Simulation summary

According to PBEsol+DMFT, a vanadium dopant on a Ti site in cubic TiNi7 in Fm-3m (on 1 of 4 sublattice sites) has a largest long-lived d-shell local moment in the paramagnetic state of 0.288 Bohr magnetons and a maximum instantaneous local moment of a d shell of 1.927 Bohr magnetons. At the PBEsol+DMFT level, tetragonal TiZr2Ga2 in P4/mbm shows a largest long-lived d-shell local moment in the paramagnetic state of 0.717 Bohr magnetons, a maximum instantaneous local moment of a d shell of 1.725 Bohr magnetons and an effective mass enhancement of 1.382.